Calculated properties

Formula	Symmetry	System	Theory	Result
LuTe2Tl (10-17) surface	R-3m	-	r2SCAN	surface energy γ 0.30 J m⁻²
molybdenum sesquioxide (Mo2O3)	R-3c	-	Slack's formula on r²SCAN+U's elastic constants	lattice thermal conductivity at 300 K from the Slack model 3.5 W m⁻¹ K⁻¹
BaPd2Zn2 (111) surface	Fddd	-	r2SCAN	H2S adsorption energy ΔE_ads in the molecular state from r2SCAN -0.59 eV
Cs3TlBi2	Ibam	(121) surface	r²SCAN+rVV10	surface energy γ 0.25 J m⁻²